First-principles data

H/Au(100) with 11.9 H atoms nm⁻² adsorbed on the originally clean surface, A = 1.34 nm² per surface cell / r2SCAN+rVV10 (remark: from a provisional projection) / mean ICOHP of the intact back bonds to Au before the modification (surface Au bonded to 2 H of the added atoms) -0.71 eV / mean ICOHP of the intact back bonds to Au after the modification (surface Au bonded to 2 H of the added atoms) -0.56 eV